DFT results

Q: What does LDA on r2SCAN+rVV10 geometries give for an isolated slab with 6 metal-atom layers built from bulk antipolar Pbca Hf0.5Zr0.5O2 in the (100) orientation (cations ordered in alternating Hf and Zr planes, 4 H2O added to each face of the 27 Å² surface cell, Miller indices for a 10.0 × 5.2 × 5.1 Å cell) (remark: the same calculation in r2SCAN+rVV10 missed its lab check)?
A: The surface energy γ (mean of both faces, relative to the crystal and free H2O at 0 K) is -1.79 J/m² and the integral adsorption energy per H2O, starting from the uncovered film (negative for exothermic uptake) is -1.590 eV.

Task: estimate the one-shot HSE06 on r2SCAN+rVV10 orbitals and geometries result for an isolated slab with 6 metal-atom layers built from bulk P21/c ZrO2 in the (100) orientation (each face with 1 O exchanged for NH per 28 Å²) (remark: not checked against measurements).
Answer: surface energy γ (mean of both faces, relative to the crystal and free NH3 and H2O at 0 K) 2.24 J/m², formation energy relative to bulk monoclinic P21/c and gas-phase NH3 and H2O at 0 K 646.1 meV per cation and energy per O-to-NH exchange on the clean film by reaction with NH3 and loss of H2O (products minus reactants) 1.066 eV

Task: estimate the r2SCAN on r2SCAN+rVV10 geometries result for an isolated slab with 8 metal-atom layers built from bulk P21/c HfO2 in the (001) orientation (O → 2 F substitution, 2 per 26 Å² on each side) (remark: not checked against measurements).
Answer: surface energy γ (mean of both faces, relative to the crystal and free HF and H2O at 0 K) -1.09 J/m², formation energy relative to bulk monoclinic P21/c and gas-phase HF and H2O at 0 K -224.8 meV per cation, substitution energy per O replaced with 2 F, relative to the clean slab, with HF as reactant and H2O as by-product (negative if exothermic) -2.358 eV and magnitude of the vacuum-level step across the film 0.00 eV